formula  symmetry  case  theory  remark  result
Ca2O6SrTe  R-3  -  HSE06 hybrid DFT  -  electron effective mass 0.45 m_e
In2MoO8S  Cmmm  -  MACE-MPA-0 (machine-learned potential)  -  VRH shear modulus G 83.53 GPa; Young's modulus E in the Hill approximation 215.5 GPa; Hill-averaged Poisson ratio 0.290; aggregate compressional wave velocity VP 6.950 km/s; polycrystalline transverse sound velocity 3.781 km/s; Debye temperature from elastic constants 556.3 K
Pb3GeSSe3  Cm  on the lattice of Pb3SnSSe3  GGA-PBEsol  without LO-TO splitting  ω_max(Γ) 185 cm⁻¹
Br4KRb2Tl  P2/m  -  DFT-LDA  -  ΔHf -1.73 eV/atom
Ag4CsKRb2S4  C2/m  -  r²SCAN+SOC  -  cell volume per atom 27.3 A^3/atom
GeSn  P-3m1  -  SevenNet-0 (machine-learned potential)  -  cell volume per atom 30.1 A^3/atom
4Hb-TaS2  P63/mmc  -  DFT-LDA  -  min. optical phonon freq. at Γ (imag. as negative) 24.97 cm⁻¹
B2CoMn3  Fmm2  -  MACE-MPA-0 (machine-learned potential)  -  VRH shear modulus G 163.8 GPa; Young's modulus E in the Hill approximation 395.0 GPa; Hill-averaged Poisson ratio 0.205; aggregate compressional wave velocity VP 7.501 km/s; polycrystalline transverse sound velocity 4.567 km/s; Debye temperature from elastic constants 731.8 K
Zr2CAs  P63/mmc  -  SevenNet-l3i5 (machine-learned potential)  -  cell volume per atom 16.5 A^3/atom
Cu2GeTe3  Imm2  -0.75% uniaxial strain along [001]  GGA-PBEsol  -  cell volume per atom 26.1 A^3/atom
Mg2ScWO6  C2/m  -  GGA-PBEsol  -  cell volume per atom 11.0 A^3/atom
Co2RhNi3Mg6  Immm  +2% biaxial strain in the (001) plane, other dimensions held  HSE06 hybrid DFT  -  calculated electronic band gap 0.00 eV